Simulation summary

CrB-type WB, dilute solid solution of osmium by r2SCAN meta-GGA → heat of solution of Os on W's site 0.96 eV, heat of solution of Os on W's site at saturation 1.11 eV, change of volume by one atom of Os on W's site -0.6 Å³, binding energy of Os on W's site with a vacancy 0.32 eV